- ScIn2YN4 (space group Pmm2): SOGGA lowest optical phonon at the zone centre (negative if imaginary) 86.64 cm⁻¹, mean electronic relative permittivity 7.131, long-wavelength refractive index (mean over directions) 2.670
- V7Li (space group I4/mmm): PET-OMAD-S (machine-learned potential) lowest optical phonon at the zone centre (negative if imaginary) 103.5 cm⁻¹
- Cu2ZnIn2Se5 (space group Cm): MACE-MPA-0+D3(BJ) (machine-learned potential) lowest optical phonon at the zone centre (negative if imaginary) 36.63 cm⁻¹
- InRu4Zr5 (space group P4/mmm, no. 123): PET-OMat-S (machine-learned potential) lowest optical phonon at the zone centre (negative if imaginary) 44.13 cm⁻¹